Calculated properties

| crystal | symmetry | method | result |
|---|---|---|---|
| SrFe4Al8 | I4/mmm | r2SCAN | electrons per atom (filled shells, Fe 3d) 6.9; band centre from the Fermi level (filled shells, Fe 3d) -2.42 eV; electrons per atom (filled shells, Al 3p) 2.3; band centre from the Fermi level (filled shells, Al 3p) -3.63 eV |
| CuP2O6 | C2/c | r2SCAN+U | electrons per atom (filled shells, Cu 3d) 9.1; band centre from the valence band top (filled shells, Cu 3d) -3.25 eV; electrons per atom (filled shells, P 3p) 1.1; band centre from the valence band top (filled shells, P 3p) -6.29 eV; electrons per atom (filled shells, O 2p) 5.0; band centre from the valence band top (filled shells, O 2p) -3.57 eV |
| SrPdGa2Ge | Cmcm | r2SCAN | electrons per atom (filled shells, Ge 4s) 1.4; band centre from the Fermi level (filled shells, Ge 4s) -8.54 eV; electrons per atom (filled shells, Ge 4p) 3.1; band centre from the Fermi level (filled shells, Ge 4p) -3.14 eV |
| IrSiSe | P21/c | r2SCAN | electrons per atom (filled shells, Ir 5d) 8.0; band centre from the valence band top (filled shells, Ir 5d) -2.93 eV; electrons per atom (filled shells, Si 3p) 2.5; band centre from the valence band top (filled shells, Si 3p) -3.56 eV; electrons per atom (filled shells, Se 4p) 4.3; band centre from the valence band top (filled shells, Se 4p) -3.80 eV |
| LiHBrCl | Cm | r2SCAN+rVV10 | electrons per atom (filled shells, H 1s) 0.5; band centre from the valence band top (filled shells, H 1s) -5.29 eV; electrons per atom (filled shells, Br 4p) 5.7; band centre from the valence band top (filled shells, Br 4p) -0.75 eV; electrons per atom (filled shells, Cl 3p) 5.4; band centre from the valence band top (filled shells, Cl 3p) -2.35 eV |
| Pd8Al | I4/mmm | r2SCAN | electrons per atom (filled shells, Pd 4d) 9.3; band centre from the Fermi level (filled shells, Pd 4d) -2.64 eV; electrons per atom (filled shells, Al 3p) 1.9; band centre from the Fermi level (filled shells, Al 3p) -3.92 eV |
| Pt5InSb | P4/mmm | r2SCAN | electrons per atom (filled shells, Pt 5d) 9.1; band centre from the Fermi level (filled shells, Pt 5d) -3.33 eV; electrons per atom (filled shells, In 5s) 1.1; band centre from the Fermi level (filled shells, In 5s) -6.86 eV; electrons per atom (filled shells, In 5p) 2.1; band centre from the Fermi level (filled shells, In 5p) -4.87 eV |
| La2Ir2O7 | Fd-3m | r2SCAN | electrons per atom (filled shells, O 2p) 4.8; band centre from the Fermi level (filled shells, O 2p) -4.38 eV |
| RbBiPo2 | R-3m | r2SCAN+rVV10 | electrons per atom (filled shells, Po 6p) 4.6; band centre from the valence band top (filled shells, Po 6p) -1.26 eV |
| V5Cr4Ir | P4/mmm | r2SCAN | electrons per atom (filled shells, V 3d) 3.9; band centre from the Fermi level (filled shells, V 3d) -1.85 eV; electrons per atom (filled shells, Cr 3d) 5.2; band centre from the Fermi level (filled shells, Cr 3d) -1.72 eV; electrons per atom (filled shells, Ir 5d) 7.9; band centre from the Fermi level (filled shells, Ir 5d) -4.15 eV |
| Hf4Co2In3Ga2 | P2/m | r2SCAN | electrons per atom (filled shells, Hf 5d) 3.1; band centre from the Fermi level (filled shells, Hf 5d) -2.44 eV; electrons per atom (filled shells, Co 3d) 7.8; band centre from the Fermi level (filled shells, Co 3d) -2.26 eV; electrons per atom (filled shells, In 5s) 1.0; band centre from the Fermi level (filled shells, In 5s) -6.04 eV |
| AgAu2Al2 | P-1 | r2SCAN | electrons per atom (filled shells, Ag 4d) 9.8; band centre from the Fermi level (filled shells, Ag 4d) -5.52 eV; electrons per atom (filled shells, Au 5d) 9.6; band centre from the Fermi level (filled shells, Au 5d) -5.67 eV; electrons per atom (filled shells, Al 3p) 2.5; band centre from the Fermi level (filled shells, Al 3p) -4.44 eV |
| Y4BiAs3 | P63/mmc | r2SCAN+rVV10 | electrons per atom (filled shells, Y 4d) 1.9; electrons per atom (filled shells, Bi 6s) 1.6; band centre from the Fermi level (filled shells, Bi 6s) -10.46 eV; electrons per atom (filled shells, Bi 6p) 3.8; band centre from the Fermi level (filled shells, Bi 6p) -1.91 eV; electrons per atom (filled shells, As 4s) 1.5 |
| FeRu2(CO)6Cl6·3H2O | P-1 | r2SCAN+U+rVV10 | electrons per atom (filled shells, C 2p) 2.0; band centre from the valence band top (filled shells, C 2p) -6.88 eV; electrons per atom (filled shells, O 2p) 4.6; band centre from the valence band top (filled shells, O 2p) -6.34 eV; electrons per atom (filled shells, Cl 3p) 5.5; band centre from the valence band top (filled shells, Cl 3p) -2.56 eV |
| cinnabar-type HgSe | - | r2SCAN+rVV10 | electrons per atom (filled shells, Hg 5d) 9.9; band centre from the valence band top (filled shells, Hg 5d) -6.58 eV; electrons per atom (filled shells, Se 4p) 4.9; band centre from the valence band top (filled shells, Se 4p) -2.39 eV |
| K6InO4 | P63mc | r2SCAN | electrons per atom (filled shells, O 2p) 5.2; band centre from the Fermi level (filled shells, O 2p) -4.09 eV |
| Sr2BiPdO6 | P21/c | r2SCAN | electrons per atom (filled shells, O 2p) 5.1; band centre from the Fermi level (filled shells, O 2p) -3.03 eV |
| Ra3NCl3 | C2/m | r2SCAN+rVV10 | electrons per atom (filled shells, N 2p) 5.0; band centre from the valence band top (filled shells, N 2p) -0.25 eV; electrons per atom (filled shells, Cl 3p) 5.8; band centre from the valence band top (filled shells, Cl 3p) -4.31 eV |
| Fe2VTe4 | C2/m | r2SCAN | electrons per atom (filled shells, Fe 3d) 6.6; band centre from the Fermi level (filled shells, Fe 3d) -3.49 eV; electrons per atom (filled shells, V 3d) 3.9; band centre from the Fermi level (filled shells, V 3d) -1.61 eV; electrons per atom (filled shells, Te 5s) 1.9; band centre from the Fermi level (filled shells, Te 5s) -11.63 eV |
| Cu6Zn3As4S12 | P1 | r2SCAN | electrons per atom (filled shells, As 4p) 2.8; electrons per atom (filled shells, S 3p) 4.8; band centre from the valence band top (filled shells, S 3p) -4.34 eV |
| K3NbS4 | Pnma | r2SCAN+rVV10 | electrons per atom (filled shells, K 3p) 6.0; band centre from the valence band top (filled shells, K 3p) -12.81 eV; electrons per atom (filled shells, Nb 4d) 3.9; electrons per atom (filled shells, S 3p) 4.8; band centre from the valence band top (filled shells, S 3p) -1.43 eV |
| CaCoGe3 | Cmmm | r2SCAN | electrons per atom (filled shells, Co 3d) 8.0; band centre from the Fermi level (filled shells, Co 3d) -1.78 eV; electrons per atom (filled shells, Ge 4s) 1.5; band centre from the Fermi level (filled shells, Ge 4s) -8.69 eV; electrons per atom (filled shells, Ge 4p) 3.0; band centre from the Fermi level (filled shells, Ge 4p) -3.18 eV |
| Gd3InO6 | R-3 | r2SCAN | electrons per atom (filled shells, In 5p) 0.7; band centre from the valence band top (filled shells, In 5p) -2.76 eV; electrons per atom (filled shells, O 2p) 4.9; band centre from the valence band top (filled shells, O 2p) -1.54 eV |
| Mg5Au3In | P63/mcm | r2SCAN | electrons per atom (filled shells, Au 5d) 9.8; band centre from the Fermi level (filled shells, Au 5d) -5.16 eV; electrons per atom (filled shells, In 5s) 1.4; band centre from the Fermi level (filled shells, In 5s) -5.97 eV; electrons per atom (filled shells, In 5p) 3.0; band centre from the Fermi level (filled shells, In 5p) -3.65 eV |
| Sr3Cu2RuO9 | P-3m1 | r2SCAN+U | electrons per atom (filled shells, Cu 3d) 8.9; band centre from the Fermi level (filled shells, Cu 3d) -5.01 eV; electrons per atom (filled shells, Ru 4d) 5.4; band centre from the Fermi level (filled shells, Ru 4d) -5.02 eV; electrons per atom (filled shells, O 2p) 5.0; band centre from the Fermi level (filled shells, O 2p) -2.72 eV |
| Ba3Sr2Au2 | C2/m | r2SCAN | electrons per atom (filled shells, Ba 5p) 6.0; band centre from the Fermi level (filled shells, Ba 5p) -14.48 eV; electrons per atom (filled shells, Au 5d) 9.9; band centre from the Fermi level (filled shells, Au 5d) -4.67 eV |
| C4H5N3O2 | P21/c | r2SCAN+rVV10 | electrons per atom (filled shells, C 2p) 2.4; band centre from the valence band top (filled shells, C 2p) -4.66 eV; electrons per atom (filled shells, H 1s) 0.7; band centre from the valence band top (filled shells, H 1s) -5.24 eV; electrons per atom (filled shells, O 2p) 4.4; band centre from the valence band top (filled shells, O 2p) -2.90 eV |
| CuInHfTe2Se | Cmcm | r2SCAN+rVV10 | electrons per atom (filled shells, Cu 3d) 9.7; band centre from the valence band top (filled shells, Cu 3d) -2.87 eV; electrons per atom (filled shells, In 5s) 1.8; band centre from the valence band top (filled shells, In 5s) -3.85 eV; electrons per atom (filled shells, In 5p) 1.1; electrons per atom (filled shells, Hf 5d) 2.9 |
| LiNd4Ge4 | Pnma | r2SCAN | electrons per atom (filled shells, Nd 5d) 2.1; band centre from the Fermi level (filled shells, Nd 5d) -2.07 eV; electrons per atom (filled shells, Ge 4s) 1.4; band centre from the Fermi level (filled shells, Ge 4s) -8.25 eV; electrons per atom (filled shells, Ge 4p) 3.0; band centre from the Fermi level (filled shells, Ge 4p) -2.10 eV |
| CoMn3N4 | I-42m | r2SCAN | electrons per atom (filled shells, Co 3d) 7.3; band centre from the Fermi level (filled shells, Co 3d) -3.10 eV; electrons per atom (filled shells, Mn 3d) 5.2; band centre from the Fermi level (filled shells, Mn 3d) -3.80 eV; electrons per atom (filled shells, N 2p) 4.3; band centre from the Fermi level (filled shells, N 2p) -5.07 eV |
| HfZr2Bi | I-4 | r2SCAN | electrons per atom (filled shells, Bi 6p) 3.6; band centre from the Fermi level (filled shells, Bi 6p) -3.73 eV |
| BaPdCu2Ga4 | R-3m | r2SCAN | electrons per atom (filled shells, Ga 4s) 1.3; band centre from the Fermi level (filled shells, Ga 4s) -6.28 eV; electrons per atom (filled shells, Ga 4p) 2.4; band centre from the Fermi level (filled shells, Ga 4p) -3.34 eV |